Computed values

We ran r2SCAN + T-matrix and Boltzmann transport on Mn on Al's site in AlSb in F-43m (charge -1, 5 unpaired electrons, no free-carrier scattering, 1e20 defects/cm³) (remark: this method missed its lab check on dopants that give free carriers; the defect's scattering is probably a little low; leaves out scattering by the defect's spin or reorientation) and found that its lattice thermal conductivity reduction at 300 K is 49 % and its additional thermal resistivity at 300 K is 16 m K/kW.